Computed values

Task: estimate the hybrid DFT (HSE06) result for the Mg₅SSe₄(010) surface (Immm, #71) (10.8-Å-thick slab).
Answer: computed VBM–CBM gap 2.9 eV

Task: estimate the TASK result for Ga₂PdLaSi (Imm2, #44).
Answer: computed VBM–CBM gap 0.0 eV

Q: What does PBEsol+SOC give for the thallium cobalt trichloride(101̄0) surface (P6₃/mmc, #194) (5.9-Å-thick slab)?
A: The computed VBM–CBM gap is 0.0 eV.

Task: estimate the AM05 result for SnPb₂ZnSe₂S₂ (P2₁/m, #11).
Answer: computed VBM–CBM gap 0.4 eV

Task: estimate the hybrid DFT (HSE06) result for the TeSO₄(100) surface (Ima2, #46) (9.9-Å-thick slab).
Answer: computed VBM–CBM gap 3.1 eV

Task: estimate the GW (G₀W₀@PBE) result for Ga₂In₃P₅ (I4̄m2, #119).
Answer: computed VBM–CBM gap 1.5 eV

Task: estimate the hybrid DFT (HSE06) result for the Zn₃Cu₂Ni(101̄0) surface (P3̄m1, #164) (10.6-Å-thick slab).
Answer: computed VBM–CBM gap 0.0 eV

Task: estimate the GW (G₀W₀@PBEsol) result for Tl₅LaS₄ (C2/m, #12).
Answer: computed VBM–CBM gap 1.2 eV